First-principles data

formula & symmetry & method & result \\
\hline
Cs2NpBr4F2 & C2/m & r2SCAN+U & Br quadrupolar coupling magnitude 87.4 MHz; highest-frequency Br NQR line 45.8 MHz; principal component of the electric field gradient at the fluorine site 3.62 ×10²¹ V/m²; EFG asymmetry parameter η at the F site 0.27 \\
Na3LiZn2H8 & P-3m1 & r2SCAN & Zn quadrupolar coupling magnitude 12.2 MHz; highest-frequency Zn NQR line 3.66 MHz \\
Tl2ScInI6 & R3 & r2SCAN+rVV10 & In quadrupolar coupling magnitude 32.8 MHz; highest-frequency In NQR line 5.46 MHz \\
Ca2LaScSe4 & P2/m & r2SCAN+rVV10 & Sc quadrupolar coupling magnitude 1.80 MHz; highest-frequency Sc NQR line 0.361 MHz \\
SrCaPd4Sn2 & P-6m2 & r2SCAN & Ca quadrupolar coupling magnitude 2.51 MHz; highest-frequency Ca NQR line 0.537 MHz; principal component of the electric field gradient at the tin site 19.2 ×10²¹ V/m²; EFG asymmetry parameter η at the Sn site 0.00 \\
La2Pt3Ga4Al & P-4m2 & r2SCAN & Al quadrupolar coupling magnitude 6.40 MHz; highest-frequency Al NQR line 1.92 MHz \\
Sc6RuBi2 & P-62m & r2SCAN & Bi quadrupolar coupling magnitude 15.6 MHz; highest-frequency Bi NQR line 2.58 MHz \\
BaCuMnS3 & Cmcm & r2SCAN & Cu quadrupolar coupling magnitude 8.28 MHz; highest-frequency Cu NQR line 4.14 MHz; principal component of the electric field gradient at the manganese site 1.77 ×10²¹ V/m²; EFG asymmetry parameter η at the Mn site 0.55; Mn quadrupolar coupling magnitude 14.1 MHz; highest-frequency Mn NQR line 4.03 MHz \\
BaSr2As6 & Cmmm & r2SCAN+rVV10 & Sr quadrupolar coupling magnitude 24.6 MHz; highest-frequency Sr NQR line 4.05 MHz \\
Ge(BF4)2 & C2 & r2SCAN+rVV10 & B quadrupolar coupling magnitude 0.938 MHz; highest-frequency B NQR line 0.514 MHz \\
SrCo2Al3 & Cmcm & r2SCAN & Co quadrupolar coupling magnitude 15.3 MHz; highest-frequency Co NQR line 3.29 MHz \\
Ba2BiCu3O6 & P4/mmm & r2SCAN+U & Bi quadrupolar coupling magnitude 53.0 MHz; highest-frequency Bi NQR line 8.84 MHz \\
Cr2Pd9Cu & P4/mmm & r2SCAN & Cu quadrupolar coupling magnitude 1.72 MHz; highest-frequency Cu NQR line 0.859 MHz \\
CsK2TcBr8 & P2/m & r2SCAN+rVV10 & K quadrupolar coupling magnitude 1.94 MHz; highest-frequency K NQR line 0.972 MHz; principal component of the electric field gradient at the technetium site 0.92 ×10²¹ V/m²; EFG asymmetry parameter η at the Tc site 0.55; Tc quadrupolar coupling magnitude 2.86 MHz; highest-frequency Tc NQR line 0.465 MHz \\
SrAl2Si2 & P-3m1 & r2SCAN & Al quadrupolar coupling magnitude 1.01 MHz; highest-frequency Al NQR line 0.303 MHz; principal component of the electric field gradient at the silicon site -0.33 ×10²¹ V/m²; EFG asymmetry parameter η at the Si site 0.00 \\
Ti2Mo & C2/m & r2SCAN & Mo quadrupolar coupling magnitude 5.03 MHz; highest-frequency Mo NQR line 1.48 MHz \\
BaLa2Mn3O9 & P-3c1 & r2SCAN+U & La quadrupolar coupling magnitude 5.03 MHz; highest-frequency La NQR line 1.08 MHz \\
Mg2MoRh5B2 & P4/mbm & r2SCAN & Mo quadrupolar coupling magnitude 5.45 MHz; highest-frequency Mo NQR line 1.64 MHz; principal component of the electric field gradient at the boron site 0.18 ×10²¹ V/m²; EFG asymmetry parameter η at the B site 0.45; B quadrupolar coupling magnitude 0.180 MHz; highest-frequency B NQR line 0.093 MHz \\
beta-copper gallium oxide & - & r2SCAN & Ga quadrupolar coupling magnitude 2.90 MHz; highest-frequency Ga NQR line 1.51 MHz \\
Pd6BeSb2 & P-62m & r2SCAN & Sb quadrupolar coupling magnitude 145 MHz; highest-frequency Sb NQR line 43.5 MHz \\
Cs3HI2 & P-3m1 & r2SCAN+rVV10 & I quadrupolar coupling magnitude 58.7 MHz; highest-frequency I NQR line 17.6 MHz \\
Ba2Pt4InSb3 & P-4m2 & r2SCAN & In quadrupolar coupling magnitude 75.1 MHz; highest-frequency In NQR line 12.5 MHz \\
Ta4NiSi & P4/mcc & r2SCAN & Ni quadrupolar coupling magnitude 19.8 MHz; highest-frequency Ni NQR line 9.90 MHz; principal component of the electric field gradient at the silicon site 3.45 ×10²¹ V/m²; EFG asymmetry parameter η at the Si site 0.00 \\
Mg2IrPd & P4/mmm & r2SCAN & Pd quadrupolar coupling magnitude 62.8 MHz; highest-frequency Pd NQR line 18.8 MHz \\
Cs2Cu3IrF12 & R-3m & r2SCAN+U & Cu quadrupolar coupling magnitude 118 MHz; highest-frequency Cu NQR line 59.2 MHz \\
SrIn2 & P6_3/mmc & r2SCAN & In quadrupolar coupling magnitude 92.7 MHz; highest-frequency In NQR line 15.5 MHz \\
MgZn2Ga & P4/mmm & r2SCAN & Ga quadrupolar coupling magnitude 9.63 MHz; highest-frequency Ga NQR line 4.82 MHz \\
KLiZnCl4 & P21/m & r2SCAN+rVV10 & Li quadrupolar coupling magnitude 0.032 MHz; highest-frequency Li NQR line 0.016 MHz; principal component of the electric field gradient at the zinc site 3.24 ×10²¹ V/m²; EFG asymmetry parameter η at the Zn site 0.82; Zn quadrupolar coupling magnitude 9.54 MHz; highest-frequency Zn NQR line 2.60 MHz \\
C12H12Cl2CuN8O8 & C2/m & r2SCAN+rVV10 & Cl quadrupolar coupling magnitude 2.33 MHz; highest-frequency Cl NQR line 1.19 MHz \\
La2Rh5Ge4 & Fmmm & r2SCAN & Ge quadrupolar coupling magnitude 48.5 MHz; highest-frequency Ge NQR line 7.76 MHz \\
boron oxyfluoride & Cm & r2SCAN+rVV10 & O quadrupolar coupling magnitude 5.70 MHz; highest-frequency O NQR line 1.63 MHz; principal component of the electric field gradient at the fluorine site 14.2 ×10²¹ V/m²; EFG asymmetry parameter η at the F site 0.82 \\
CrNb2O6 & C2/m & r2SCAN+U & Nb quadrupolar coupling magnitude 55.4 MHz; highest-frequency Nb NQR line 9.01 MHz \\